First-principles data

Calculations on NbNiAu (C2/m) with r²SCAN yield a ⟨q_Bader⟩(Nb) of 1.15 e, a ⟨q_Bader⟩(Ni) of -0.45 e and a ⟨q_Bader⟩(Au) of -0.70 e. Calculations on CoIr2 (Cmcm) with r²SCAN yield a density of states at the Fermi level of 0.78 per eV per atom. With r2SCAN shifted to the HSE06 gap, we obtain for orthorhombic LiSrAs (No. 62) a calculated absorption onset relative to the band gap of 0.46 eV, a lowest photon energy with direct absorption coefficient α_dir ≥ 10 μm⁻¹ of 2.73 eV, a coefficient of direct absorption for 589 nm light of 0.48 per μm and an ideal solar conversion efficiency of a 0.5 micron thick PV cell without phonon-assisted absorption of 16.3 %. With r2SCAN+rVV10, we obtain for monoclinic Sr4AsPCl2 (No. 10) a calculated Eg of 1.57 eV. Calculations on tetragonal Sc5FeCu4 (No. 123) with r²SCAN yield a free-carrier plasma energy without interband screening of 4.80 eV, a smallest eigenvalue of the unscreened plasma frequency tensor of 4.01 eV, a lowest plasmon energy ħω_pl of 13.12 eV, a plasmonic quality factor −ε1/ε2 at 633 nm of 0.24, a fraction of incident sunlight absorbed by an opaque specimen of 41 % and a visible transmittance T_vis at a film thickness of 10 nm of 47 %. With r²SCAN, we obtain for hexagonal YMgSi (No. 189) a net magnetic moment μ of 0.29 μB per atom. With r2SCAN+U+rVV10, we obtain for tetragonal K2NiCl5 (No. 107) a hole effective mass in the ab plane of 1.6 m₀ and a hole effective mass along c of 1.6 m₀. With r²SCAN, we obtain for monoclinic Rh4SnSi3 (No. 6) a Si 3p orbital occupancy per atom of 2.6 and a normalized first moment of the occupied Si 3p projected density of states about EF of -3.94 eV. Calculations on monoclinic HgInBF4 (No. 12) with r2SCAN+rVV10 yield a density-of-states mass of conduction electrons of 1.5 m₀, an effective density of states for electrons at room temperature of 4.6e+19 cm^-3, a spacing of the two lowest CBs of 0.17 eV, an effective hole mass of 0.37 m₀, a hole DOS mass mdh of 1.2 m₀ and an effective valence band density of states (300 K) of 3.3e+19 cm^-3. Calculations on triclinic ZrTiO4 (No. 1) with r²SCAN yield an average volume of zirconium atoms by Bader partitioning of 10.0 Å3, an average volume of titanium atoms by Bader partitioning of 7.0 Å3 and an average volume of oxygen atoms by Bader partitioning of 12.2 Å3. With r²SCAN, we obtain for Cu2Au8Al (C2/m) an interband ε2 at 0.5 eV of 94, an interband ε2 at 0.75 eV of 51, an interband ε2 at 1 eV of 24, an interband ε2 at 1.25 eV of 13, an interband ε2 at 1.5 eV of 7.8 and an interband ε2 at 2 eV of 6.1. With r²SCAN, we obtain for CoRh5Ir6 (Immm) a principal component of the electric field gradient at the cobalt site of 0.55 ×10²¹ V/m², an asymmetry parameter η of the Co EFG tensor of 0.53, a magnitude of the Co quadrupole coupling constant of 5.56 MHz and a highest zero-field quadrupole resonance frequency of the Co nuclei of 1.16 MHz.